DFT results

Ti3GeS4O in P-6m2
functional: PBEsol
remark: doubtful: it includes the strain energy of another functional's geometry
E_form: -1.01 eV/atom

hexagonal CdCuPF in P-6m2
functional: LDA
E_form: -0.67 eV/atom

monoclinic GaAl3AsSb3 in Cm
functional: PBEsol
E_form: -0.16 eV/atom

monoclinic HfZrTi2N4 in C2/m
functional: r2SCAN+D3(BJ)
remark: doubtful: it includes the strain energy of another functional's geometry
E_form: -1.97 eV/atom

hexagonal ZrReS2Te2 in P-6m2
functional: PBE+D3(BJ)
E_form: -0.69 eV/atom

monoclinic silver dithionate (AgSO3) in P21/m
functional: PBE+D3(BJ)
E_form: -0.55 eV/atom

gamma-Na2Ti3Cl8
functional: revTPSS
remark: doubtful: it includes the strain energy of another functional's geometry
E_form: -1.62 eV/atom

hexagonal IrAl3 in P63/mmc
functional: PET-OMAD-S (machine-learned potential)
E_form: -0.63 eV/atom

orthorhombic HfCrTiN3 in Imm2
functional: r2SCAN
remark: doubtful: it includes the strain energy of another functional's geometry
E_form: -1.56 eV/atom

rhombohedral BiSb3S6 in R3m
functional: LAK
remark: doubtful: it includes the strain energy of another functional's geometry
E_form: -0.23 eV/atom

trigonal WMoSe2Te2 in P3m1
functional: r2SCAN+rVV10
remark: doubtful: it includes the strain energy of another functional's geometry
E_form: -0.40 eV/atom

orthorhombic TiTaAl6 in Cmmm
functional: PBE
remark: doubtful: it includes the strain energy of another functional's geometry
E_form: -0.35 eV/atom

ZrSi3O8 in C2
functional: SevenNet-0 (machine-learned potential)
E_form: -2.89 eV/atom

trigonal LiCuB2Si2 in P-3m1
functional: PBEsol
E_form: 0.14 eV/atom

eta-MgZn2
functional: RPBE
remark: doubtful: it includes the strain energy of another functional's geometry
E_form: -0.10 eV/atom
experiment: formation enthalpy = -32.7 kJ/mol (MgZn2 type (C14), 298 K)

tetragonal Hf2Zr2NbN5 in I4/mmm
functional: PBE
E_form: -1.61 eV/atom

tetragonal Ta3Ag3Sn2 in P4mm
functional: PBE
remark: doubtful: it includes the strain energy of another functional's geometry
E_form: 0.15 eV/atom

tetragonal VCr2O6 in P42/mnm
functional: PBE
remark: doubtful: it includes the strain energy of another functional's geometry
E_form: -2.15 eV/atom

SbSe in P63/mmc
functional: PET-OMat-S (machine-learned potential)
E_form: 0.00 eV/atom

orthorhombic Ga4P2AsSb in Pmm2
functional: LDA
remark: doubtful: it includes the strain energy of another functional's geometry
E_form: -0.27 eV/atom

monoclinic aluminum orthoniobate (AlNbO4) in P21
functional: MACE-MPA-0 (machine-learned potential)
E_form: -2.81 eV/atom

cubic Sr6SnPbO2 in Fm-3m
functional: LDA
remark: doubtful: it includes the strain energy of another functional's geometry
E_form: -1.68 eV/atom

orthorhombic GeSiO4 in Pmma
functional: PBE+D3
remark: doubtful: it includes the strain energy of another functional's geometry
E_form: -2.03 eV/atom

monoclinic Y3Sc2In3N8 in Cm
functional: PET-OMat-S (machine-learned potential)
E_form: -1.04 eV/atom